- Si, iron–indium complex (Fe_i–In_Si), charge 0, spin 3/2, about C2v symmetry, nucleus: Si with 4 Si at 2.35 to 2.39 Å and 1 Fe at 2.81 Å, 2.81 Å from the atom with the most spin: hybrid DFT (HSE06) integrated spin magnetization in the atom's Voronoi volume -0.022 electrons, s contribution to the site's PAW-sphere spin magnetisation 0.001 electrons, integrated p spin density inside the atomic PAW sphere -0.012 electrons, d-orbital spin population in the atom's PAW sphere 0.002 electrons
- GaN, vacancy–phosphorus complex (v_N–P_N), in the q = -1 charge state: DFT (r2SCAN) average Bader charge of 2 N atoms 3.4 Å from the defect center -1.59 e, Bader charge on a single N atom at 4.1 Å from the defect centre -1.62 e, average Bader charge of 2 N atoms 4.2 Å from the defect center -1.61 e, average Bader charge of 2 N atoms 4.4 Å from the defect center -1.60 e, Bader charge on a single Ga atom at 5.9 Å from the defect centre 1.61 e
- cubic InAs (space group F-43m), twin lamella three spacings thick on (111), for the two interfaces together: DFT (r2SCAN) normal displacement across the fault (positive for expansion) 0.013 Å, electron potential-energy step across the fault, towards the cation face 0.024 eV
- splitting of CHOH* into co-products CH* and OH* on the (10-11) face of ruthenium: harmonic transition-state theory on r²SCAN+rVV10//rev-vdW-DF2 (remark: the same calculation in rev-vdW-DF2 missed its lab check on barriers) decadic logarithm of the forward rate coefficient in s⁻¹ at 200 °C 10.7, decadic logarithm of the forward rate coefficient in s⁻¹ at 300 °C 11.1, decadic logarithm of the forward rate coefficient in s⁻¹ at 400 °C 11.4, log10 of the reverse rate coefficient in s⁻¹ per surface site at 300 °C, for unit coverages of the reacting species -6.6
- clean molybdenum (110) surface, reaction Mo(PhEt)2 → Mo(PhEt)* + PhEt* (Mo(PhEt)2 = bis(ethylbenzene)molybdenum) at a full inhibitor layer of acetylacetone (enol) (bound by Hacac → C5H7O2* + ½ H2; 3.3 per nm²), less one molecule per cell,, at a gas pressure of 10 Pa, in a 1.54 nm² simulation cell: transition-state theory on rev-vdW-DF2//r²SCAN+rVV10 (remark: not checked against measurements; a by-product's leaving isn't counted; a spectator ligand has slipped on or left its metal; from a constrained structure, not a true saddle; other bonds change too; the top may be a constrained point on the way into the layer; with estimated vibrations) log₁₀ of the net reaction rate per surface site (s⁻¹) at 150 °C, side reactions ignored -29.2, log₁₀ of the net reaction rate per surface site (s⁻¹) at 250 °C, side reactions ignored -24.0, log₁₀ of the net reaction rate per surface site (s⁻¹) at 350 °C, side reactions ignored -20.5
- pristine CoSi2(111) terminated by a complete Si–Co–Si triple layer, N atom (in C8H24N4Ta; bonded to 2 C and Ta; one of 3 alike) of reacted Ta(NMe2)5 (split into C8H24N4Ta (on Co and Si) and C2H6N (on Si)), adsorbed at a surface density of 0.91 × 10¹⁴ per cm²: PBEsol ΔSCF on r²SCAN+rVV10 geometries (remark: its lab check passed, but had no case like this; other products may be lower) N 1s core-level binding energy relative to E_F (calibrated against one experimental peak) 398.21 eV
- gas-phase reaction BH2N(CH3)2 → BH2N(CH2)(CH3) + H: a collision-limit estimate on ωB97M-V//PBE0-D3(BJ) with Lindemann falloff (remark: not checked against measurements) upper-limit log10 k (k in s⁻¹) at 300 °C with 100 Pa of N2 as bath gas -18.3
- silicon dangling bond with three oxygen back bonds near the interface between SiO2 and Si(001) (model 2), 2.6 Å into the amorphous SiO2 from interface 1, total charge 0, reaction: Si• + HF → Si-F + H: RPBE (remark: one path at one site in one model; the released atom ends up bonded, not free; the reactants have a lower arrangement; not checked against measurements) E_TS − E_IS 0.15 eV
- isolated neutral Sc–Pd atom pair, lowest state found, E(AB) − E(A) − E(B): scalar-relativistic Hartree-Fock (remark: not checked against measurements) interatomic potential at 1.2 Å 45.98 eV, interatomic potential at 1.3 Å 28.99 eV, interatomic potential at 1.4 Å 18.19 eV, interatomic potential at 1.5 Å 11.31 eV, interatomic potential at 1.6 Å 6.977 eV, interatomic potential at 1.8 Å 2.604 eV
- bare Cu(111), reaction [C6H6N]* + HfCp2Cl2 → Cl* + [C6H6N]Hf(C5H5)2Cl (HfCp2Cl2 = dichlorobis(cyclopentadienyl)hafnium) at a full inhibitor layer of aniline (bound by aniline → C6H6N* + ½ H2; 5.4 per nm²), 1.48 nm² cell: r²SCAN+rVV10 (remark: not checked against measurements; a higher saddle may lie on the way; a surface atom is drawn up, over an unknown barrier; an inhibitor lifts off the surface, over an unknown barrier; an unconfirmed saddle) transition-state level, with the zero of energy at the separated reactants 1.86 eV, energy barrier with respect to the adsorbed state 2.33 eV
- P_Al in RuAl(110) (Al/Ru-terminated, site depth 2.1 Å): BEEF-vdW on rescaled rev-vdW-DF2 geometries (remark: the same calculation in rev-vdW-DF2 missed its lab check on pure metals) formation energy of substitutional P at the Al site relative to PH3(g) − 3/2 H2(g) and Al(s) -0.20 eV, E_segr from a like site at 4.2 Å depth to this site (negative if exothermic) 0.01 eV
- bond cleavage in isolated Hf(NH2)3⁻ giving Hf(NH2)2⁻ + NH2: ωB97M-V//ωB97X-D3(BJ) (remark: not checked against measurements) E_diss at 0 K 4.41 eV
- AlN(0001) with 0.75 F per top-layer Al atom, surface F atom (bonded to Al; level with the adsorbate-free surface's top heavy atom; one of 5 alike) beside reacted AlCl3 (split into AlCl2 (on Al and F) and Cl (on Al)), adsorbed at a surface density of 1.00 × 10¹⁴ per cm²: r²SCAN ΔSCF on r²SCAN+rVV10 geometries (remark: its lab check passed, but had no case like this; the slab has an unscreened polarization field; the slab's own field lowers the top's lines by roughly 0.55 eV against the substrate's; other products may be lower) E_B(F 1s) (adsorbate-free surface E_vac = 0, calibrated to one experimental line) 690.05 eV
- Ba-doped polar orthorhombic ZrO2 (Pca2₁) with Ba on 3.12% of cation sites and charge-compensating vacancies on 1.56% of O sites, Zr31BaO63 SQS (one configuration), (111) film strained biaxially by +1%, collective polarization reversal with role reversal of polar and spacer layers: r²SCAN+rVV10 average anion displacement relative to the cations 0.523 Å, effective anion charge averaged over the switching path -1.96 e
- oxygen vacancy (V_O) close to the interface between amorphous Hf0.5Zr0.5O2 and amorphous SiO2, interface 1, depth 0.3 Å into a-Hf0.5Zr0.5O2, CN(Si) = 1, CN(Zr) = 1: hybrid DFT (HSE06) (remark: one site in one model; a lower structure may be missing; this method missed its lab check; includes rebonding) ΔQ (+2/0) 14.3 amu^½ Å
- β-Si3N4 (space group P63/m), titanium–boron complex (Ti_Si–B_Si), charge -1, Cs symmetry, local vibrational mode: the highest of 3, mostly of atoms other than the defect's B, in a phonon gap: HSE06 at r²SCAN's lattice (remark: its lab check passed, but had no case like this) harmonic frequency 801 cm-1
- the reaction Ti(cyclo[CCHCHCHCHCH])(C6H6)* → Ti(C6H6)* + cyclo[CCHCHCHCHCH]* on Si-terminated C49-TiSi2(021) (axes a < c < b): rev-vdW-DF2 breaking Ti-C bond distance at the TS 2.67 Å, ν_imag of the transition state (magnitude, slab frozen) 89 cm-1, q_ads(TS), net Bader charge 0.36 e, ZPE correction to E_a,fwd 0.02 eV
- a-In-Ga-O (cation ratio In:Ga = 1:5), H atom (neighbours Ga at 2.06 Å (which has 4 O); nearest O at 2.21 and 2.46 Å; H at 2.20 Å) with the most spin in its sphere at an O vacancy holding two H (charge +1; as two H on metals; the missing O was bonded to 1 In and 3 Ga; nearest metals Ga at 2.1 Å, Ga at 2.3 Å, In at 2.3 Å, Ga at 2.9 Å and In at 3.6 Å): LAK on r²SCAN geometries (remark: a learned potential made the glass; the structure isn't a minimum in HSE06; this form is never the stable one in HSE06) isotropic part of the ¹H hyperfine tensor 1201 MHz, smallest-magnitude principal value of the ¹H hyperfine tensor 1193 MHz, ¹H hyperfine interaction along the principal axis of second-strongest coupling 1199 MHz, ¹H A-tensor principal value (largest by absolute value) 1210 MHz
- cell of 16 MgO formula units in the NaCl structure with 1 Ba substituting for Mg, cell relaxed at zero pressure: DFT (LDA) (remark: not checked against measurements) energy relative to 0.937 rock-salt MgO + 0.063 rock-salt BaO 285.3 meV per formula unit
- fluorine substituting for oxygen in amorphous indium zinc oxide with In:Zn = 5:1, at an O site originally bonded to Zn at 2.04 Å, In at 2.27 Å, In at 2.32 Å, In at 2.43 Å, In at 2.53 Å: DFT (r2SCAN) (remark: a learned potential made the glass; not checked against measurements; one site in one model; in a larger cell the conduction band may take its electrons) transition level ε(+1/-1) measured down from the CBM -1.31 eV
- Sc-doped wurtzite AlN with Sc on 16.7% of cation sites, (0001) film, -3% epitaxial strain, one Al40Sc8N48 SQS supercell: r²SCAN+rVV10 (remark: this method missed its lab check) electromechanical coupling coefficient k_t² 4.3 %
- gaseous IrFCl2, name: dichlorofluoroiridium: ωB97M-V//ωB97X-D3(BJ) (remark: not checked against measurements; a ground state's spin is unsure) AIE 9.94 eV
- gas-phase reaction [ZrI4]2 → 2 ZrI4: a collision-limit estimate on PBE0-D3(BJ) (remark: not checked against measurements) log10 k_∞ (s⁻¹), upper bound, 200 °C 12.4
- the aqueous cleavage of the Si-O bond of Si(OSiH3)(OH)2-OSiH3 (a cluster model of SiO2) by H3PO4, 3 further explicit waters, etchant at 1 mol/L, associative path: r²SCAN-D4/SMD//B3LYP-D4 (remark: this method missed its lab check; the change with temperature is unreliable) per-bond log10 TST rate (rate in s⁻¹) for 1 M etchant at T = 80 °C 2.0, per-bond log10 TST rate (rate in s⁻¹) for 1 M etchant at T = 160 °C 1.9
- gas-phase ion-pair formation e⁻ + Ru(PhEt) → Ru⁻ + PhEt⁺ + e⁻, PhEt: ethylbenzene: r²SCAN-D4//ωB97X-D3(BJ) (remark: not checked against measurements; an atom's spin-orbit lowering may be too small) thermochemical reaction threshold ΔE(0 K) 9.53 eV
- the reaction BHF* → BF* + H* on W(110): RPBE//rev-vdW-DF2 (remark: not checked against measurements) reaction energy at infinite separation of the adsorbed species -0.28 eV
- molybdenum cluster (n = 6) on a bare TiN(100) substrate, most stable isomer not lying flat on the surface: r²SCAN+rVV10 shortest Mo-Mo distance in the cluster 2.17 Å, shortest adsorbate–N(surface) distance 2.04 Å, Σq_Bader over the cluster atoms 0.23 e, m_s of the cluster (Hirshfeld, net) 0.0 Bohr magnetons, energy to detach the cluster from the support with its shape held frozen (positive if bound) 11.00 eV
- free-standing Hf0.5Zr0.5O2 slab (parent phase: polar orthorhombic Pca21, orientation: (110), cation layers: 8), +3% in-plane biaxial strain, no adsorbates, polar axis along [001], Hf and Zr on alternating planes: one-shot HSE06 on r²SCAN+rVV10 orbitals and geometries (remark: not checked against measurements; the k-mesh can miss a band edge) ionization energy averaged over both surfaces 6.87 eV, mean of the top- and bottom-surface EAs 1.48 eV, theoretical electronic band gap (counting any surface states) 5.4 eV
- the reaction MoH2Cp2* → MoHCp2* + H* on Si-terminated tetragonal MoSi2(112): RPBE//rev-vdW-DF2 (remark: this method puts whole depositions too far uphill) reaction energy at infinite separation of the adsorbed species -0.46 eV
- P at the Mo(110)/TiN(001) coincidence interface, 0.84 nm² of interface per solute atom, surface cell ratio 12:10, relative rotation 26.2°, residual TiN strain -1.9% / -4.1%: DFT (PBEsol) (remark: not checked against measurements; an idealized interface, with no sites tried inside the TiN) min E_seg vs. substitutional solute in bulk Mo (E_seg < 0: segregation favored) -2.87 eV
- vapor-phase elimination of atomic F from CF3CH2OCF2CHF2 to give CHF2CFOCH2CF3, parent molecule: 1,1,2,2-tetrafluoroethyl 2,2,2-trifluoroethyl ether: B2GP-PLYP-D3(BJ)//ωB97X-D3(BJ) (remark: not checked against measurements) energy required to break the bond at T = 0 K 5.13 eV
- WHF + F⁻ channel of DEA to gaseous WHF2: PBE0-D3(BJ)//ωB97X-D3(BJ) (remark: not checked against measurements; a ground state's spin is unsure) thermochemical reaction threshold ΔE(0 K) 2.53 eV